First-principles data

silicon oxycarbide (amorphous, 9 at% C, 0 at% H, model formula Si42C10O64), one Cl2 molecule, saddle point at a single cell's diffusion bottleneck, in an Si7O7 ring, centered 2.24 Å from the closest atom of the guest-free glass, closest contact d(Cl–O) = 2.63 Å; r²SCAN+rVV10 (remark: the glass is a bond-switching model; for the intact gas, which may also react with the glass); atoms-in-molecules (AIM) net molecular charge 0.03 e; molecular bond distance d_mol 1.973 Å; maximum host-atom displacement 0.43 Å; glass deformation energy E_def 0.75 eV
carbon-doped oxide (SiCOH) with one CH3 per Si (amorphous Si22C22O33H66 model), one H2O molecule, transition state with a closest contact of 1.97 Å between two H atoms, at the bottleneck of one cell, centered 1.9 Å from the nearest atom of the glass before insertion; r²SCAN+rVV10 (remark: the glass is a bond-switching model; a lower path may be missing); atoms-in-molecules (AIM) net molecular charge -0.02 e; bond length (maximum over the molecule's bonds) 0.969 Å; maximum host-atom displacement 0.79 Å; glass deformation energy E_def 0.11 eV